Simulation summary

monoclinic HfO2, Ag on the Hf site, net spin 1 μB at charge +2 and 0 μB at charge +1, in a metastable form at charge +1 | DD-r2SCAN (remark: the host also self-traps holes; from an extrapolated curve; such barriers missed their lab check, and real ones can be far lower) | classical capture barrier from the configuration-coordinate curves (hole capture at charge +1) 0.04 eV | Marcus capture barrier (hole capture at charge +1) 0.04 eV
Si, As interstitial, net spin 0 μB at charge +3 and 1 μB at charge +2 | DD-r2SCAN (remark: the same atoms are lower as another defect; it has rearranged away from the named sites; one charge is never the lowest (negative U); the carrier changes its orbital on the way; one vibration describes it poorly; such barriers missed their lab check, and real ones can be far lower) | classical capture barrier from the configuration-coordinate curves (hole capture at charge +2) 0.12 eV
4H-SiC, Cd on the Si site, on the hexagonal site of Si, net spin 1 μB at charge -1 and 0 μB at charge -2 | DD-r2SCAN (remark: such barriers missed their lab check, and real ones can be far lower) | classical capture barrier from the configuration-coordinate curves (electron capture at charge -1) 1.52 eV | Marcus capture barrier (electron capture at charge -1) 1.90 eV | Marcus capture barrier (hole capture at charge -2) 1.17 eV
GaN, Ti interstitial, net spin 1 μB at charge +3 and 2 μB at charge +2 | DFT-r2SCAN (remark: one vibration describes it poorly; from an extrapolated curve; such barriers missed their lab check, and real ones can be far lower) | classical capture barrier from the configuration-coordinate curves (electron capture at charge +3) 0.00 eV | Marcus capture barrier (electron capture at charge +3) 0.01 eV | classical capture barrier from the configuration-coordinate curves (hole capture at charge +2) 0.52 eV | Marcus capture barrier (hole capture at charge +2) 0.10 eV
β-Si3N4 (P63/m), Rh on Si's site, net spin 1 μB at charge -4 and 0 μB at charge -5 | DFT-r2SCAN (remark: an unsure charge correction; such barriers missed their lab check, and real ones can be far lower) | classical capture barrier from the configuration-coordinate curves (electron capture at charge -4) 0.16 eV | Marcus capture barrier (electron capture at charge -4) 0.15 eV
InGaZnO4 (P2/m), S on the O site, with its cations ordered, on the O site with 2 Ga + 2 Zn neighbours at a mean 2.03 Å, net spin 0 μB at charge +2 and 1 μB at charge +1, in a metastable form at charge +2 | DFT-r2SCAN (remark: one charge is never the lowest (negative U); one charge would lose its carrier to a band; one vibration describes it poorly; from an extrapolated curve; such barriers missed their lab check, and real ones can be far lower) | classical capture barrier from the configuration-coordinate curves (electron capture at charge +2) 0.15 eV | classical capture barrier from the configuration-coordinate curves (hole capture at charge +1) 0.82 eV
low quartz (SiO2), O vacancy, net spin 1 μB at charge +1 and 0 μB at charge 0, in a metastable form at charge +1 | DFT-HSE06 (remark: one charge is never the lowest (negative U); such barriers missed their lab check, and real ones can be far lower) | classical capture barrier from the configuration-coordinate curves (electron capture at charge +1) 2.06 eV | Marcus capture barrier (electron capture at charge +1) 2.36 eV | classical capture barrier from the configuration-coordinate curves (hole capture at charge 0) 0.00 eV | Marcus capture barrier (hole capture at charge 0) 0.03 eV
monoclinic Ga2O3, C on the O site, on the O site with 3 Ga neighbours at a mean 1.87 Å, net spin 1 μB at charge +1 and 0 μB at charge 0 | HISS (remark: one charge is never the lowest (negative U); such barriers missed their lab check, and real ones can be far lower) | classical capture barrier from the configuration-coordinate curves (electron capture at charge +1) 0.19 eV | Marcus capture barrier (electron capture at charge +1) 0.26 eV
α-Al2O3 (R-3c), Ca on the Al site, net spin 1 μB at charge 0 and 0 μB at charge -1 | HISS (remark: the carrier changes its orbital on the way; from an extrapolated curve; such barriers missed their lab check, and real ones can be far lower) | classical capture barrier from the configuration-coordinate curves (hole capture at charge -1) 0.00 eV